First-principles data

1. wurtzite beryllium telluride, bismuth incorporated on the tellurium sublattice (Bi_Te), 12.5% Bi substitution: PBE+D3(BJ) theoretical largest energy gap near the Fermi level 1.582 eV, theoretical energy separation between the highest filled and lowest empty states 0.000 eV [measured: undoped BeTe (F-43m): band gap 2.8 eV]
2. cobalt diarsenide [P1̄, triclinic], neutral arsenic monovacancy (V_As) (site 2 of 2), supercell of 36 atoms: revPBE (remark: doubtful: the moment doesn't fit the electron count, so bands are partly filled on this k-mesh) theoretical energy separation between the highest filled and lowest empty states 0.000 eV
3. SbTaO₄ [Pc, monoclinic]: MACE-MPA-0 (machine-learned potential) formation enthalpy -2.34 eV/atom
4. BaPbO3 [Imma], neutral Li interstitial, 30-atom cell: DFT-PBEsol theoretical largest energy gap near the Fermi level 0.274 eV, theoretical energy separation between the highest filled and lowest empty states 0.000 eV
5. ferroelectric lithium tantalate [R3c, rhombohedral], (112̄0) surface plane, 5.1 Å thick: PBE0@PBE theoretical electronic band gap 6.40 eV [measured: bulk LiTaO3 (R3c): band gap 4.8 eV]
6. Hf₆AlSiC₄ [P6̄m2, hexagonal], neutral hafnium monovacancy (V_Hf) (site 1 of 3), supercell of 36 atoms: DFT-PBE mean outward NN displacement Δr around the defect 0.151 Å, maximum atomic displacement in the host lattice 0.572 Å
7. tin disulfide [I4̄2d, tetragonal], neutral tin monovacancy (V_Sn), 30-site supercell, μ_Sn at the Sn-rich limit: DFT-r2SCAN formation enthalpy 2.67 eV
8. TiWAl₆ [C2/m, monoclinic], neutral tungsten-on-aluminum antisite (W_Al) (next to 8 Al, 1 Ti and 3 W), pure-element reservoirs, 24-atom supercell: MACE-MPA-0 (machine-learned potential) formation enthalpy 1.37 eV
9. MoReS₄ [C2/m, monoclinic], free-standing 2D crystal, 2 ML: DFT (LDA) D(E) averaged from about 0.2 eV below to about 0.2 eV above EF 0.501 states/eV per atom
10. ordered Sn₀.₂Si₀.₈C [I4̄m2, tetragonal], neutral silicon-on-carbon antisite (Si_C) (site 1 of 3), pure-element reservoirs, 50-atom supercell: PBE+D3 (remark: doubtful: it includes the strain energy of another functional's geometry) formation enthalpy 3.06 eV
11. Co₂PtCu₂Al₅ [P4mm, tetragonal], neutral aluminum monovacancy (V_Al) (site 1 of 5), supercell of 40 atoms: DFT-PBEsol (remark: doubtful) total spin magnetic moment of the cell 0.000 μ_B, largest atomic spin magnetic moment 0.000 μ_B, spin polarization near the Fermi level 1.43 %
12. TiVGeSi₃ [C222, orthorhombic]: DFT-r2SCAN formation enthalpy -0.40 eV/atom
13. monoclinic zirconia [P2₁/c, monoclinic], (001) surface plane, 10.6 Å thick: DFT-PBE mean nearest-neighbor separation 2.012 Å, slab thickness between the outermost nuclei 10.05 Å, minimum distance between any two atoms 1.975 Å
14. CuAl₆ [C2/m, monoclinic], (100) surface plane, 5.6 Å thick: DFT (LDA) work function 4.36 eV
15. α-tungsten, (111) surface plane, 4.6 Å thick: DFT-PBE E_surf 3.52 J/m2 [measured: W (Im-3m): mean surface energy 2.9 J/m² (crystal-vapor)]
16. Sc₄Au₄SnGe₃ [P4̄3m, cubic]: DFT-r2SCAN bulk elastic modulus 106 GPa
17. Mg₂SnSiN₄ [I4̄, tetragonal], (100) surface plane, 7.1 Å thick: PW91 work function 5.19 eV
18. monoclinic AlGaO₃: MACE-MPA-0+D3(BJ) (machine-learned potential) Ga₂O₃–Al₂O₃ mixing energy (C2/m endmembers as reference) 21.98 meV atom⁻¹
19. Sn2SiGe3 [P3m1], Sb substituting for Sn (next to 3 Ge and 1 Si), 1 in 8: DFT-r2SCAN lattice parameter along the a axis 4.220 Å, unit-cell edge length c 10.30 Å, average distance from the dopant site to its 4 nearest neighbors 2.658 Å, volume change per atom 0.918 %
20. titanium dioxide(B), (001) surface plane, 19.0 Å thick: DFT (LDA) theoretical minimum direct band gap 2.636 eV [measured: bulk TiO2 (anatase, I41/amd): smallest direct gap 3.5 eV]
21. CrTaO4 [Cmmm], (010) surface, 13.1 Å film: DFT-PBE (remark: doubtful: it includes the strain energy of another functional's geometry) E_surf 0.60 J/m2
22. ordered Hf₀.₅Zr₀.₅O₂ [Cmmm, orthorhombic], (010) surface plane, 10.4 Å thick: DFT-PBE theoretical minimum direct band gap 2.917 eV
23. ScTaGa₂Si₂ [C2, monoclinic], (100) surface plane, 6.7 Å thick: DFT-PBE (remark: doubtful: the cell's symmetry or starting geometry may have kept it from a lower structure) E_surf 1.23 J/m2
24. NbSSe, sheet: DFT-PBEsol (remark: doubtful) work function 5.67 eV